Computed values

Crystal & Space group & Method & Remark & Transverse speed of sound in a polycrystal [km/s] & Elastic Debye temperature [K] \\
\hline
ZnMnSi & P4/nmm, #129 & PBEsol & not the ground state & 2.972 & 419.0 \\
Be2Ge2P3Bi & C2, #5 & r2SCAN & - & 3.417 & 416.1 \\
TiNbSb & Pnma, #62 & PBEsol & - & 2.795 & 350.4 \\
YAl2GaN4 & Cmmm, #65 & PBEsol & - & 4.700 & 716.6 \\
Mg3Hg2Se2Te3 & Imm2, #44 & PBEsol & - & 1.529 & 162.6 \\
MnNi5 & P-62m, #189 & PBEsol & - & 3.157 & 477.5 \\
Fe5Al4Ge & P4/mmm, #123 & PBEsol & - & 4.119 & 604.0 \\
Ni3AuSn2 & P3m1, #156 & MACE-MPA-0 (machine-learned potential) & - & 2.056 & 266.9 \\
Ag3BrI2 & Imm2, #44 & r2SCAN & - & 0.878 & 92.02 \\
InGa5N3As3 & Pmm2, #25 & PBEsol & - & 3.018 & 388.2 \\
EuAgAl3 & I4mm, #107 & HSE06 & - & 2.671 & 317.9 \\
CsCuZnSe2 & Cmme, #67 & PBEsol & - & 1.462 & 163.1 \\